Computed values

crystal & symmetry & system & method & surface energy γ [J/m^2] \\
\hline
WMoSi4 & Imma & (110) surface, 7.8 Å film & SevenNet-0 (machine-learned potential) & 1.67 \\
Y2PtZn & P4/mmm & (110) surface, 7.5 Å film & PET-OMat-S (machine-learned potential) & 0.97 \\
PtCuAl4 & I422 & (100) surface, 9.1 Å film & PET-OMAD-S (machine-learned potential) & 1.47 \\
monoclinic CoRuSi2 & P21 & (100) face, 4.6 Å thick layer & DFT-PBE & 2.40 \\